Computed values

* amorphous HfO2 with 6.7 OH per nm², reaction OH* + OctSH → C8H17S* + H2O (OctSH = 1-octanethiol), 2.39 nm² cell, gas at 10 Pa: transition-state theory on r2SCAN+rVV10 (remark: this method missed its lab check on sticking probabilities; a lower path may exist; one patch of a glass that a learned potential made) log10 of the net rate per site in s⁻¹ at 150 °C, ignoring competing reactions 1.4, log10 of the net rate per site in s⁻¹ at 250 °C, ignoring competing reactions 2.7, log10 of the net rate per site in s⁻¹ at 350 °C, ignoring competing reactions 2.4, log10 of the net rate per site in s⁻¹ at 450 °C, ignoring competing reactions 2.1
* clean Cu(111), reaction Ru(PhEt)(Et-chd) → Ru(PhEt)* + Et-chd* (Ru(PhEt)(Et-chd) = (1-ethyl-1,4-cyclohexadiene)(ethylbenzene)ruthenium) at a full inhibitor layer of aniline (bound by aniline → C6H6N* + ½ H2; 5.4 per nm²), surface cell area 1.48 nm², p = 10 Pa: transition-state theory on rev-vdW-DF2//r2SCAN+rVV10 (remark: not checked against measurements; a surface atom is drawn up, over an unknown barrier; from a constrained structure, not a true saddle; the final products' energy is unknown; with estimated vibrations) log10 of the net rate per site in s⁻¹ at 150 °C, ignoring competing reactions -36.6, log10 of the net rate per site in s⁻¹ at 250 °C, ignoring competing reactions -29.5, log10 of the net rate per site in s⁻¹ at 350 °C, ignoring competing reactions -24.7
* clean W(110), reaction MoF6 → MoF5* + F* at a full inhibitor layer of butanethiol (bound by BuSH → C4H9S* + ½ H2; 6.1 per nm²), less one molecule per cell,, surface cell area 1.48 nm², p = 10 Pa: transition-state theory on r2SCAN+rVV10 (remark: not checked against measurements; an unconfirmed saddle; the inhibitors move aside, over an unknown barrier; the product can fall back, so it assumes a further step that takes 1 s; the reference layer relaxed to a lower form; with estimated vibrations) log10 of the net rate per site in s⁻¹ at 250 °C, ignoring competing reactions 4.2, log10 of the net rate per site in s⁻¹ at 400 °C, ignoring competing reactions 4.0, log10 of the net rate per site in s⁻¹ at 550 °C, ignoring competing reactions 3.5
* a-Si₃N₄ slab terminated by NH₂ (4.3 nm⁻²) and NH (4.3 nm⁻²), reaction [C8H18O3P]* + Ru(tmm)(CO)3 → [C8H18O3P]Ru(tmm)(CO)2* + CO (Ru(tmm)(CO)3 = tricarbonyl(trimethylenemethane)ruthenium) at a full inhibitor layer of octylphosphonic acid (bound by OctPO3H2 + NH2* → PC8H18O3* + NH3; 4.3 per nm²), less one molecule per cell,, surface cell area 1.16 nm², p = 10 Pa: transition-state theory on HSE06-D3(BJ)//r2SCAN+rVV10 (remark: not checked against measurements; a lower path may exist; a structure isn't fully relaxed; energies may be too low, as the slab itself rearranged; from a constrained structure, not a true saddle; its edge-sharing tetrahedra may be unusually reactive; one patch of a glass that a learned potential made; the final products' energy is unknown; the reference layer relaxed to a lower form; the slab has a lower form; with estimated vibrations) log10 of the net rate per site in s⁻¹ at 150 °C, ignoring competing reactions -56.4, log10 of the net rate per site in s⁻¹ at 250 °C, ignoring competing reactions -45.6, log10 of the net rate per site in s⁻¹ at 350 °C, ignoring competing reactions -38.3
* O-terminated TiN(111) with 1 ML O on the sites of the next N layer and H on 1/3 of the O atoms, reaction O-H* + Zr(NMe2)4 → O-Zr(NMe2)3* + HNMe2 (with further changes of bonds; Zr(NMe2)4 = tetrakis(dimethylamido)zirconium), surface cell area 0.93 nm², p = 10 Pa: transition-state theory on optB88-vdW//r2SCAN+rVV10 (remark: r2SCAN+rVV10 missed its lab check on sticking probabilities; a lower, reacted state exists; an upper limit; no saddle was found; other bonds change too) log10 of the net rate per site in s⁻¹ at 150 °C, ignoring competing reactions 4.2, log10 of the net rate per site in s⁻¹ at 250 °C, ignoring competing reactions 4.1, log10 of the net rate per site in s⁻¹ at 350 °C, ignoring competing reactions 4.1, log10 of the net rate per site in s⁻¹ at 450 °C, ignoring competing reactions 4.1
* amorphous Al₂O₃ with 7.2 OH per 100 Å² of surface, reaction Mo(CO)6 → Mo(CO)5* + CO at a full inhibitor layer of octylphosphonic acid (bound by OctPO3H2 → OctPO3H2*; 4.5 per nm²), surface cell area 1.11 nm², p = 10 Pa: transition-state theory on r2SCAN+rVV10 (remark: not checked against measurements; a structure isn't fully relaxed; from a constrained structure, not a true saddle; one patch of a glass that a learned potential made; the final products' energy is unknown; the reference layer relaxed to a lower form; the slab has a lower form; with estimated vibrations) log10 of the net rate per site in s⁻¹ at 150 °C, ignoring competing reactions -73.0, log10 of the net rate per site in s⁻¹ at 250 °C, ignoring competing reactions -59.1, log10 of the net rate per site in s⁻¹ at 350 °C, ignoring competing reactions -49.7
* amorphous SiO2 with 4.1 OH per nm², reaction O-H* + NiCp2 → O-Ni(C5H5)* + CpH (NiCp2 = bis(cyclopentadienyl)nickel) at a full inhibitor layer of (dimethylamino)trimethylsilane (bound by SiMe3(NMe2) + H* → SiC3H9* + C2H7N; 2.8 per nm²), less one molecule per cell,, 1.45 nm² cell, gas at 10 Pa: transition-state theory on r2SCAN+rVV10 (remark: not checked against measurements; one patch of a glass that a learned potential made; the slab has a lower form; with estimated vibrations) log10 of the net rate per site in s⁻¹ at 150 °C, ignoring competing reactions -6.9, log10 of the net rate per site in s⁻¹ at 250 °C, ignoring competing reactions -5.7, log10 of the net rate per site in s⁻¹ at 350 °C, ignoring competing reactions -4.8
* clean Ru(0001), reaction Ru(tmm)(CO)3 → Ru(tmm)(CO)2* + CO* (Ru(tmm)(CO)3 = tricarbonyl(trimethylenemethane)ruthenium) at a full inhibitor layer of 1-octanethiol (bound by OctSH → C8H17S* + ½ H2; 5.7 per nm²), less one molecule per cell,, surface cell area 1.57 nm², p = 10 Pa: transition-state theory on r2SCAN+rVV10 (remark: not checked against measurements; from a constrained structure, not a true saddle; the inhibitors move aside, over an unknown barrier; the reference layer relaxed to a lower form; the top may be a constrained point on the way into the layer; with estimated vibrations) log10 of the net rate per site in s⁻¹ at 150 °C, ignoring competing reactions -11.8, log10 of the net rate per site in s⁻¹ at 250 °C, ignoring competing reactions -9.9, log10 of the net rate per site in s⁻¹ at 350 °C, ignoring competing reactions -8.5
* clean Mo(110), reaction MoCl5 → MoCl4* + Cl* at a full inhibitor layer of pinacolborane (bound by HBpin → BC6H12O2* + ½ H2; 2.6 per nm²), less one molecule per cell,, surface cell area 1.54 nm², p = 10 Pa: transition-state theory on optB88-vdW//r2SCAN+rVV10 (remark: not checked against measurements; an upper limit; its electronic state is in doubt; other bonds change too; with estimated vibrations) log10 of the net rate per site in s⁻¹ at 250 °C, ignoring competing reactions 4.1, log10 of the net rate per site in s⁻¹ at 400 °C, ignoring competing reactions 4.1, log10 of the net rate per site in s⁻¹ at 550 °C, ignoring competing reactions 4.0